Calculations on Sr2Pd4ZnSi3 (P-4m2) with r2SCAN yield a compression modulus of 102 GPa.
Calculations on tetragonal CoPt (P4/nmm, No. 129) with PBEsol yield a compression modulus of 258 GPa.
Calculations on LaY2Co2B2N3 (I4/mmm) with PBEsol yield a density of electronic states g(E) within roughly 0.2 eV on either side of the Fermi level of 0.292 states/eV per atom.
With PET-MAD-S 1.6 (machine-learned potential), we obtain for trigonal NaCaYF6 (P3, No. 143) a compression modulus of 88 GPa.
With BEEF-vdW, we obtain for monoclinic Fe2Co7Pt3 (Cm, No. 8) (at the lattice parameters of Fe2Co7Ni3) a density of electronic states g(E) within roughly 0.4 eV on either side of the Fermi level of 1.012 states/eV per atom, a spin polarisation in the vicinity of the Fermi level of -28.56 % and a largest atomic spin magnetic moment of 2.444 Bohr magnetons.
With PBEsol, we obtain for cubic ordered Nb3Al0.5Ga0.5 (Pm-3, No. 200) a heat of formation of -0.20 eV atom⁻¹.
Calculations on L12 UAl3 (+1.5% uniaxial deformation along [001]) with HSE06 (remark: not the ground state) yield a density of electronic states g(E) within roughly 0.2 eV on either side of the Fermi level of 0.384 states/eV per atom, a spin polarisation in the vicinity of the Fermi level of 1.45 %, a largest atomic spin magnetic moment of 2.384 Bohr magnetons, a ΔE vs. the undeformed cell of 2.136 meV atom⁻¹ and a σ (uniaxial, tension positive) of 2.252 GPa.
Calculations on Ag12In3Sn (P4/mmm) with HSE06 yield an average volume per atom of 18.8 Å3/atom.
Calculations on rhombohedral ZnPbO3 (R-3, No. 148) with r2SCAN yield an energy relative to the R3c ordering of 27.82 meV atom⁻¹.
With r2SCAN, we obtain for Cs3NaS4 (Immm) a calculated direct gap Eg,dir of 2.020 eV.
Calculations on orthorhombic MgTiZnGa (Pmmm, No. 47) with rMS-RPBEl yield a density of electronic states g(E) within roughly 0.2 eV on either side of the Fermi level of 0.467 states/eV per atom and a mean Fermi speed of 4.391 10⁵ m/s.
Calculations on C6H4Br2O2S (Pc) with PBEsol+D3(BJ) yield a calculated direct gap Eg,dir of 3.147 eV.